DFT results

* WMoRu5Ag (Amm2), +2.4% biaxial strain in the (001) plane: GGA-PBEsol calculated VBM–CBM gap 0.00 eV
* tetragonal SrCuOF (P4/nmm): HSEsol calculated VBM–CBM gap 1.59 eV